Formula & Symmetry & Case & Method & Surface formation energy [J/m^2] \\
\hline
(0001)-oriented corundum-type In₂O₃ surface & R3̄c, No. 167 & 4.9 Å film & DFT (PBEsol) & 1.25 \\